Ag solute at the Σ9(114)[1-10] STGB in fcc Rh, 1.23 nm² per solute atom
functional: DFT (PBEsol)
remark: the same calculation in r2SCAN missed its lab check
minimum segregation energy over all sites, relative to a substitutional site in bulk Rh (negative if bound): -0.75 eV